Calculated properties

rev-vdW-DF2 run on reaction Ru(CH3)Cp(CO)2* → RuCp(CO)2* + CH3* on Ru(0001) precovered with 6.3 CH3 per nm², simulation cell of 1.59 nm² in the surface plane (remark: the layer rearranges into a higher form than its reference, and a lower one may exist; the search may have missed a lower arrangement of the layer) finished: breaking Ru-C bond distance at the TS = 2.52 Å, modulus of the imaginary harmonic frequency of the transition structure on a rigid slab = 434 cm⁻¹, q_ads(TS), net Bader charge = -1.15 e, ΔE_ZPE‡ for the forward reaction = -0.06 eV